DFT results

crystal; symmetry; theory; result
ZnAlPSe; R3m, no. 160; r2SCAN meta-GGA; "1D u_rms(Zn) at 0 K 0.048 Å; 1D u_rms(Al) at 0 K 0.051 Å; 1D u_rms(P) at 0 K 0.048 Å; 1D u_rms(Se) at 0 K 0.041 Å"
CuS2O7; P-1; r2SCAN meta-GGA; "1D u_rms(Cu) at 0 K 0.045 Å; 1D u_rms(S) at 0 K 0.045 Å; 1D u_rms(O) at 0 K 0.065 Å"
GeAsSe; C2/m, no. 12; r²SCAN+rVV10; "1D u_rms(Ge) at 0 K 0.043 Å; 1D u_rms(As) at 0 K 0.044 Å; 1D u_rms(Se) at 0 K 0.048 Å"
Y3Ge5; Fdd2, no. 43; r2SCAN meta-GGA; "1D u_rms(Y) at 0 K 0.039 Å; 1D u_rms(Ge) at 0 K 0.045 Å"
YNiGe2; Cmcm; r2SCAN meta-GGA; "1D u_rms(Y) at 0 K 0.040 Å; 1D u_rms(Ni) at 0 K 0.043 Å; 1D u_rms(Ge) at 0 K 0.041 Å"
RbTbSe2; R-3m; r²SCAN+rVV10; "1D u_rms(Rb) at 0 K 0.051 Å; 1D u_rms(Tb) at 0 K 0.036 Å; 1D u_rms(Se) at 0 K 0.043 Å"
BaGaAlS4; P4/nbm, no. 125; r²SCAN+rVV10; "1D u_rms(Ba) at 0 K 0.042 Å; 1D u_rms(Ga) at 0 K 0.045 Å; 1D u_rms(Al) at 0 K 0.052 Å; 1D u_rms(S) at 0 K 0.054 Å"
Na3CoO2; P4_2/mnm, no. 136; r2SCAN meta-GGA; "1D u_rms(Na) at 0 K 0.072 Å; 1D u_rms(Co) at 0 K 0.047 Å; 1D u_rms(O) at 0 K 0.064 Å"
MnGeTeO6; P-31c; r²SCAN+U; "1D u_rms(Mn) at 0 K 0.045 Å; 1D u_rms(Ge) at 0 K 0.034 Å; 1D u_rms(Te) at 0 K 0.028 Å; 1D u_rms(O) at 0 K 0.052 Å"
NiCoGaO4; P4_122, no. 91; r²SCAN+U; "1D u_rms(Ni) at 0 K 0.037 Å; 1D u_rms(Co) at 0 K 0.032 Å; 1D u_rms(Ga) at 0 K 0.035 Å; 1D u_rms(O) at 0 K 0.049 Å"
gallogermanate iodide sodalite (Na4Ga3Ge3O12I); -; r2SCAN meta-GGA; "1D u_rms(Na) at 0 K 0.069 Å; 1D u_rms(Ga) at 0 K 0.040 Å; 1D u_rms(Ge) at 0 K 0.038 Å; 1D u_rms(O) at 0 K 0.063 Å; 1D u_rms(I) at 0 K 0.055 Å"
perovskite CaTcO3; -; r2SCAN meta-GGA; "1D u_rms(Ca) at 0 K 0.048 Å; 1D u_rms(Tc) at 0 K 0.029 Å; 1D u_rms(O) at 0 K 0.056 Å"
Sr4Sb6O19; I23, no. 197; r2SCAN meta-GGA; "1D u_rms(Sr) at 0 K 0.043 Å; 1D u_rms(Sb) at 0 K 0.029 Å; 1D u_rms(O) at 0 K 0.055 Å"
nickel chromate; Cmcm, no. 63; r²SCAN+U; "1D u_rms(Ni) at 0 K 0.040 Å; 1D u_rms(Cr) at 0 K 0.037 Å; 1D u_rms(O) at 0 K 0.058 Å"
FeSbO2F2; C2/c; r²SCAN+U; "1D u_rms(Fe) at 0 K 0.039 Å; 1D u_rms(Sb) at 0 K 0.035 Å; 1D u_rms(O) at 0 K 0.057 Å; 1D u_rms(F) at 0 K 0.063 Å"
LaCuGa3; I4mm, no. 107; r2SCAN meta-GGA; "1D u_rms(La) at 0 K 0.035 Å; 1D u_rms(Cu) at 0 K 0.045 Å; 1D u_rms(Ga) at 0 K 0.044 Å"